Computed values

| Formula | Space group | Case | Method | Remark | Result |
|---|---|---|---|---|---|
| Ta-W compound Ta8W | #139 | - | HSE06 | - | electronic density of states near the Fermi level (within about 0.2 eV) 0.936 states/eV per atom |
| BaPtAl2 | Cmcm | (001) surface, 7.3 Å film | HSE12s | doubtful | electronic density of states near the Fermi level (within about 0.2 eV) 0.610 states/eV per atom |
| Na2IrO4 | C2/m | - | vdW-DF-cx | - | electronic density of states near the Fermi level (within about 0.2 eV) 0.589 states/eV per atom; spin polarization P close to the Fermi level 72.71 %; largest local spin magnetic moment μ_spin 0.460 μ_B |
| VRh8 | - | (100) film, about 8 Å thick ({110} on the underlying cubic axes) | BEEF-vdW | - | electronic density of states near the Fermi level (within about 0.2 eV) 1.235 states/eV per atom |
| Ta-V-Co compound TaV2Co5 | #139 | (100)-oriented surface, 3.6 Å film | GGA-PBEsol | - | electronic density of states near the Fermi level (within about 0.2 eV) 1.288 states/eV per atom |
| TaWN (tantalum tungsten nitride) | #157 | (10-10)-oriented surface, 9.0 Å film | optB88-vdW | - | electronic density of states near the Fermi level (within about 0.2 eV) 0.607 states/eV per atom |
| YSc5S6 (yttrium scandium sulfide) | #12 | (010)-oriented surface, 11.0 Å film | BEEF-vdW | doubtful | electronic density of states near the Fermi level (within about 0.2 eV) 0.518 states/eV per atom |
| InAl3N2As2 | P3m1 | - | HSE06 | - | electronic density of states near the Fermi level (within about 0.2 eV) 0.050 states/eV per atom |
| Hf-Pd-In compound HfPd5In4 | #123 | - | HSE06 | - | electronic density of states near the Fermi level (within about 0.2 eV) 0.274 states/eV per atom |
| CaRh2GaGe (calcium rhodium gallium germanide) | #129 | (100)-oriented surface, 8.3 Å film | r²SCAN | - | electronic density of states near the Fermi level (within about 0.2 eV) 0.428 states/eV per atom |
| MgPt5Pd2 | I4/mmm | (100) surface, 5.8 Å film | r2SCAN+SOC | - | electronic density of states near the Fermi level (within about 0.2 eV) 1.232 states/eV per atom |
| CdI2-type TiTe2 | - | isolated sheet, 3 layers | LDA | - | electronic density of states near the Fermi level (within about 0.2 eV) 0.506 states/eV per atom |
| V2CrS6 (vanadium chromium sulfide) | #12 | isolated sheet, 2 layers | rVV10 | - | electronic density of states near the Fermi level (within about 0.2 eV) 0.508 states/eV per atom; spin polarization P close to the Fermi level -40.86 %; largest local spin magnetic moment μ_spin 2.038 μ_B |
| Mn-Fe-Pd-Ni compound MnFe2PdNi2 | - | (110)-oriented film, about 7 Å thick, with Co for the outermost Mn | r²SCAN | - | electronic density of states near the Fermi level (within about 0.2 eV) 0.674 states/eV per atom; spin polarization P close to the Fermi level -55.14 %; largest local spin magnetic moment μ_spin 3.855 μ_B |
| Sc-Pd compound ScPd | #63 | (110)-oriented surface, 9.4 Å film | r²SCAN | - | electronic density of states near the Fermi level (within about 0.2 eV) 0.798 states/eV per atom |
| Co-Pt-Ni compound Co4PtNi8 | #12 | (110)-oriented surface, 9.6 Å film | GGA-PBEsol | - | electronic density of states near the Fermi level (within about 0.2 eV) 1.361 states/eV per atom; spin polarization P close to the Fermi level -76.14 %; largest local spin magnetic moment μ_spin 1.967 μ_B |